First-principles data

| Formula | Symmetry | Functional | Formation energy from the elements [eV atom⁻¹] |
|---|---|---|---|
| TiAuLi<sub>2</sub> | No. 123 | DFT (PBEsol) | 0.02 |
| ordered Zr<sub>0.5</sub>Ti<sub>0.5</sub>OS | No. 65 | MACE-MPA-0 (machine-learned potential) | -2.11 |